First-principles data

low quartz (O$_2$Si), B$_{\mathrm{Si}}$–C$_{\mathrm{O}}$ complex, charge 0, spin 1/2, about C1 symmetry, nucleus: O with 1 B at 1.36 Å and 1 Si at 1.62 Å, 2.55 Å from the atom with the most spin by HSE06 -> ¹⁷O principal hyperfine coupling constant (smallest in magnitude) -4.91 MHz, ¹⁷O HFC principal value A$_{ii}$ (second largest in magnitude) -5.22 MHz, largest-magnitude principal value of the ¹⁷O hyperfine tensor -15.4 MHz, core contribution to the ¹⁷O Fermi contact term 2.50 MHz
m-HfO$_2$, Mo$_{\mathrm{Hf}}$ defect, charge +1, spin 1/2, about C1 symmetry, nucleus: O with 1 Mo at 2.05 Å and 3 Hf at 2.18 to 2.29 Å, 2.05 Å from the atom with the most spin by HSE06 -> ¹⁷O principal hyperfine coupling constant (smallest in magnitude) 2.89 MHz, ¹⁷O HFC principal value A$_{ii}$ (second largest in magnitude) 6.27 MHz, largest-magnitude principal value of the ¹⁷O hyperfine tensor -6.72 MHz, core contribution to the ¹⁷O Fermi contact term 0.54 MHz